Calculated properties

compound  method  remark  relative energy of the lower-edge step site (terrace = 0) [eV]
single Fe adatom at a square-microfacet (A-type) step on the Au(111) surface  r2SCAN+rVV10  the adatom is metastable, as it's lower once it enters or rearranges the surface  -0.855
single Ni adatom at a triangular-microfacet step edge (B step) on the (0001) face of Zr  r2SCAN+rVV10  the adatom is metastable, as it's lower once it enters or rearranges the surface; the slab's magnetism may be an artefact  -0.578
single Bi adatom at a square-microfacet (A-type) step on the Ti(0001) surface  r2SCAN+rVV10  -  -0.645
single Nb adatom at a close-packed step on the Ir(100) surface  r2SCAN+rVV10  -  -0.352
single Cu adatom at a triangular-microfacet step edge (B step) on the (111) face of Pd  RPBE  the slab's magnetism may be an artefact  -0.552
a single W adatom at a B step (with a triangular microfacet) of Ru(0001)  RPBE  the adatom is metastable, as it's lower once it enters or rearranges the surface  -0.634
single Rh adatom at a close-packed step on the V(110) surface  PBEsol  the adatom is metastable, as it's lower once it enters or rearranges the surface  -0.655
single Pd adatom at a square-microfacet (A-type) step on the Al(111) surface  RPBE  the adatom is metastable, as it's lower once it enters or rearranges the surface  -0.772
single Rh adatom at a square-microfacet (A-type) step on the Re(0001) surface  PBEsol  -  -1.225
a single Hf adatom at a close-packed step of W(110)  RPBE  -  -0.800
a single Zr adatom at a B step (with a triangular microfacet) of Pt(111)  r2SCAN+rVV10  the adatom is metastable, as it's lower once it enters or rearranges the surface; the slab's magnetism may be an artefact  -1.176
single Sn adatom at a triangular-microfacet step edge (B step) on the (111) face of Rh  r2SCAN+rVV10  the slab's magnetism may be an artefact  -0.788
a single Au adatom at an A step (with a square microfacet) of Os(0001)  RPBE  -  -0.701